Calculations on a neutral missing Y atom (v_Y) in Y2Ir4CuP3 in P-4m2 (40 atoms per supercell, pure elements as reference) with PET-MAD-S 1.6 (machine-learned potential) yield an E_f of 4.45 eV.
Calculations on a (100)-oriented Ru3Al2B2 surface in Cmmm (film 4.5 angstroms in thickness) with r²SCAN yield a surface energy of 2.97 J/m2.
Calculations on Pd5Cu2Sb in I4/mmm with PBEsol yield a calculated Eg of 0.00 eV.
Calculations on Al4Si2SeS in I-4 with LDA yield a hole eff. mass (directional harmonic avg.) of 0.577 m₀, an isotropic shear modulus μ (Hill approximation) of 33.31 GPa, a VRH Young's modulus of 85.98 GPa, a highest phonon frequency at q = 0 for the cell used in the calculation of 471.4 1/cm, an excess enthalpy over a mechanical mixture of I-42d Al2SiS and I-42d Al2SiSe of 2.969 meV atom⁻¹ and a Poisson's ratio (Hill) of 0.291.
Calculations on neutral Sb on the As site (Sb_As) in Ga4P2AsSb in Pm (32 atoms per supercell, pure elements as reference) with HSE06 (remark: doubtful: it includes the strain energy of another functional's geometry) yield an E_f of 0.70 eV.
With PBEsol, we obtain for TaNbC in P3m1 (remark: doubtful) an average vF of 3.217 10⁵ m/s.
Calculations on HfVPd3Te10 in P1 with mTASK yield a N(E) within ~0.4 eV of EF of 0.379 states/eV per atom, a spin polarization near the Fermi level of 8.67 % and a maximum local spin moment of 2.100 μB.
With r2SCAN+rVV10+SOC, we obtain for a substitutional N impurity at the As site (N_As) (site 3 of 4) in Ga6Al2As7Sb in Pmm2 (1/14 substitution) (remark: doubtful: it includes the strain energy of another functional's geometry) an energy of substitution of 0.79 eV.
With PBEsol, we obtain for LaZn2GaGe in Imm2 an elastic-constant Debye temperature TD of 297.3 K.
With r²SCAN, we obtain for a substitutional Al impurity at the Pt site (Al_Pt) in Hf4PtPd in P4/mmm (1/4 substitution) a N(E) within ~0.4 eV of EF of 0.598 states/eV per atom.
Calculations on the (10-10) surface of PbAl2ZrO6 in P-3m1 (6.0 Å film) with vdW-DF3-opt2 (remark: doubtful: it includes the strain energy of another functional's geometry) yield a surface energy of 0.48 J/m2.
Calculations on a substitutional Pb impurity at the Sn site (Pb_Sn) (next to 3 Ni and 3 Pd) in PdAuNiSn2 in P3m1 (1/12 substitution) with r2SCAN+SOC yield a N(E) within ~0.4 eV of EF of 0.360 states/eV per atom.
Calculations on a (11-20)-oriented MgCd2STe2 surface in P3m1 (film 6.6 angstroms in thickness) with HSEsol yield a calculated minimum direct band gap of 2.555 eV.
Calculations on a substitutional Sn impurity at the Ti site (Sn_Ti) (site 2 of 3) in TiTaO4 in Cmm2 (1/6 substitution) with r²SCAN yield a unit-cell parameter a of 6.656 Å, a unit-cell parameter b of 6.750 Å, a length of lattice vector c of 9.273 Å, an average distance from the impurity site to the 6 nearest atoms of 2.227 Å and a ΔV_atom/V_atom of 2.606 %.
Calculations on SbFeO2F2 in C2/c with r2SCAN+rVV10 yield a calculated maximum bandgap in the neighbourhood of the Fermi energy of 1.244 eV and a calculated HOMO-LUMO gap of 1.244 eV.
With evGW0@r2SCAN, we obtain for Ge2TiSiO8 in Pmmm a calculated Eg of 3.98 eV.
With optB88-vdW, we obtain for Se substituting for As (site 1 of 2) in In8N3As5 in I-4m2 (1 in 10) a N(E) within ~0.4 eV of EF of 0.147 states/eV per atom.
With LDA, we obtain for MnCo2Al in Fm-3m a magnetization M of 1.00 μ_B/atom. When it is measured, the saturation moment per atom is 1 μB.
With mBEEF, we obtain for a (11-20)-oriented InAu2SbBi2 surface in R3m (film 4.7 angstroms in thickness) (remark: doubtful: it includes the strain energy of another functional's geometry) a surface energy of 0.35 J/m2.
Calculations on a neutral missing Fe atom (v_Fe) in Fe3GaGe2 in P6/mmm (36 atoms per supercell, pure elements as reference) with MACE-MPA-0 (machine-learned potential) yield an E_f of 1.12 eV.
Calculations on a sheet of stibnite Sb2S3 in Pnma (1 layer) with LDA yield a hole eff. mass (directional harmonic avg.) of 1.353 m₀.
Calculations on a (110)-oriented Gd2AgZn surface in P4/mmm (film 7.6 angstroms in thickness) with PBEsol+U+SOC yield a vacuum work function of 3.38 eV.
Calculations on a substitutional Nb impurity at the vanadium site (Nb_V) in VP2O7 in P2_1 (1/4 substitution) with r²SCAN yield a M_tot per cell of 4 μB and a maximum local spin moment of 1.228 μB.
With r²SCAN, we obtain for Ag2MnSiS4 in I-42m a cell volume per atom of 21.4 A^3/atom.
With r²SCAN, we obtain for a neutral missing P atom (v_P) (next to 4 Hf and 5 Ti) in HfTi3P2 in I4mm (periodic cell with 30 atoms) a N(E) within ~0.4 eV of EF of 0.651 states/eV per atom.
With r²SCAN, we obtain for Ga substituting for In (site 2 of 2) in AuAg15In4 in P4/mmm (1 in 8) (remark: doubtful: the cell, or its vacuum, may be too small for this result) an average distance from the impurity site to the 12 nearest atoms of 2.915 Å.
With PBEsol, we obtain for a (110) film of OsAl (about 11 Å thick, with Ru for the outermost Os) a N(E) within ~0.2 eV of EF of 0.887 states/eV per atom.
With PBEsol, we obtain for TaVSi in Pnma an elastic-constant Debye temperature TD of 484.1 K.
With LDA, we obtain for a neutral missing Sb atom (v_Sb) (next to 1 Al and 3 Ga) in Ga3AlP2Sb2 in Pm (periodic cell with 32 atoms) (remark: doubtful: the moment doesn't fit the electron count, so bands are partly filled on this k-mesh) a M_tot per cell of 0.568 μB and a maximum local spin moment of 0.092 μB.
With OFR2, we obtain for a (110)-oriented MnP-type palladium monosilicide surface in Pnma (film 8.7 angstroms in thickness) a N(E) within ~0.2 eV of EF of 0.305 states/eV per atom.
With r²SCAN, we obtain for the neutral Nb self-interstitial (Nb_i) in TaNbMo2P4 in P3m1 (48 atoms per supercell, pure elements as reference) (remark: doubtful: it includes the strain energy of another functional's geometry) an E_f of 6.38 eV.
With r²SCAN, we obtain for Ta substituting for Zr in Zr4NbGa3 in I4/mcm (4.17% Ta) a N(E) within ~0.4 eV of EF of 0.893 states/eV per atom.